DFT results

compound	symmetry	functional	formation energy per atom [eV per atom]
BiTiS2	No. 156	r2SCAN+rVV10	-1.09
CoTaSe4	No. 31	r2SCAN+rVV10	-0.67
La4As3F	Cmmm	r2SCAN+rVV10	-2.04
CsBrF	No. 139	r2SCAN+rVV10	-2.00
AuZn2Sn4	R-3m	r²SCAN	0.04
La2MgPd3P4	P-4m2	r²SCAN	-1.06
Cu5Sn	No. 65	r²SCAN	0.05
ordered Na2Ba0.25Sr0.75	No. 156	r²SCAN	-0.01
BaFeNpO5	No. 15	r2SCAN+U	-2.72
C8H24AuIP2	No. 63	r2SCAN+rVV10	-0.19
Mg2PtAl	No. 194	r²SCAN	-0.76
Ba2CuSn3	No. 69	r²SCAN	-0.63
Mn3CrP6Te2O24	P1	r2SCAN+U	-2.17
Ir2Zn2B	P4/mbm	r²SCAN	-0.31
RaPuF6	R-3m	r²SCAN	-3.91
TiCo3Ir2Al2	P-4m2	r²SCAN	-0.63